We ran r2SCAN on In4PtLa (Cmcm, no. 63) and found that its unscreened Drude plasma energy is 4.30 eV, its smallest principal Drude plasma energy ħω_p is 3.43 eV, its first (lowest) plasmon energy is 12.15 eV, its plasmonic quality factor −ε1/ε2 at 633 nm is 0.31, its fraction of incident sunlight absorbed by an opaque specimen is 36 % and its luminous transmittance of a 10 nm thick film is 21 %. When Sr3Ru2Sn7 (Cmmm) is calculated with r2SCAN, the unscreened Drude plasma energy is 3.18 eV, the smallest principal Drude plasma energy ħω_p is 2.18 eV, the first (lowest) plasmon energy is 12.83 eV, the plasmonic quality factor −ε1/ε2 at 633 nm is 0.17, the fraction of incident sunlight absorbed by an opaque specimen is 44 % and the luminous transmittance of a 10 nm thick film is 35 %. When Al6GaAu2 (Immm, no. 71) is calculated with r2SCAN, the unscreened Drude plasma energy is 5.02 eV, the smallest principal Drude plasma energy ħω_p is 4.85 eV, the first (lowest) plasmon energy is 16.09 eV, the fraction of incident sunlight absorbed by an opaque specimen is 44 %, the luminous transmittance of a 10 nm thick film is 24 % and the hyperbolic bandwidth is 0.00 eV. We ran r2SCAN on BaMg2Ge (P4/nmm) and found that its unscreened Drude plasma energy is 2.59 eV, its smallest principal Drude plasma energy ħω_p is 1.06 eV, its first (lowest) plasmon energy is 10.96 eV, its fraction of incident sunlight absorbed by an opaque specimen is 50 %, its luminous transmittance of a 10 nm thick film is 22 % and its hyperbolic bandwidth is 0.07 eV. We ran r2SCAN on InIrLa (P-62m, no. 189) and found that its unscreened Drude plasma energy is 3.13 eV, its smallest principal Drude plasma energy ħω_p is 2.71 eV, its first (lowest) plasmon energy is 12.82 eV, its fraction of incident sunlight absorbed by an opaque specimen is 43 %, its luminous transmittance of a 10 nm thick film is 22 % and its hyperbolic bandwidth is 0.00 eV. We ran r2SCAN on FeMnTaTi (F-43m, no. 216) and found that its unscreened Drude plasma energy is 3.51 eV, its first (lowest) plasmon energy is 10.68 eV, its fraction of incident sunlight absorbed by an opaque specimen is 44 %, its luminous transmittance of a 10 nm thick film is 11 % and its absorptive part ε2 of the interband dielectric function averaged from 800 to 2500 nm is 17. When Pt5Ba2B4 (C2/m, no. 12) is calculated with r2SCAN, the unscreened Drude plasma energy is 3.22 eV, the smallest principal Drude plasma energy ħω_p is 2.07 eV, the fraction of incident sunlight absorbed by an opaque specimen is 49 %, the luminous transmittance of a 10 nm thick film is 32 %, the hyperbolic bandwidth is 0.25 eV and the absorptive part ε2 of the interband dielectric function averaged from 800 to 2500 nm is 22. When Rh2Sb (Pnma, no. 62) is calculated with r2SCAN, the unscreened Drude plasma energy is 2.46 eV, the smallest principal Drude plasma energy ħω_p is 2.11 eV, the fraction of incident sunlight absorbed by an opaque specimen is 43 %, the luminous transmittance of a 10 nm thick film is 22 % and the absorptive part ε2 of the interband dielectric function averaged from 800 to 2500 nm is 39. When Pt2Sn (I4/mmm) is calculated with r2SCAN, the unscreened Drude plasma energy is 7.58 eV, the smallest principal Drude plasma energy ħω_p is 7.01 eV, the first (lowest) plasmon energy is 14.82 eV, the plasmonic quality factor −ε1/ε2 at 633 nm is 0.22, the fraction of incident sunlight absorbed by an opaque specimen is 33 % and the luminous transmittance of a 10 nm thick film is 30 %. When In6YLa (P4/mmm, no. 123) is calculated with r2SCAN, the unscreened Drude plasma energy is 5.78 eV, the first (lowest) plasmon energy is 12.03 eV, the plasmonic quality factor −ε1/ε2 at 633 nm is 0.73, the fraction of incident sunlight absorbed by an opaque specimen is 29 %, the luminous transmittance of a 10 nm thick film is 19 % and the hyperbolic bandwidth is 0.00 eV. We ran r2SCAN on AlGa2Ca2 (C2/m, no. 12) and found that its unscreened Drude plasma energy is 3.14 eV, its smallest principal Drude plasma energy ħω_p is 2.23 eV, its first (lowest) plasmon energy is 12.68 eV, its plasmonic quality factor −ε1/ε2 at 633 nm is 0.03, its fraction of incident sunlight absorbed by an opaque specimen is 44 % and its luminous transmittance of a 10 nm thick film is 22 %. When PdMo4Nb5 (P4/mmm, no. 123) is calculated with r2SCAN, the unscreened Drude plasma energy is 4.75 eV, the smallest principal Drude plasma energy ħω_p is 4.55 eV, the first (lowest) plasmon energy is 11.06 eV, the plasmonic quality factor −ε1/ε2 at 633 nm is 0.34, the fraction of incident sunlight absorbed by an opaque specimen is 33 % and the luminous transmittance of a 10 nm thick film is 17 %.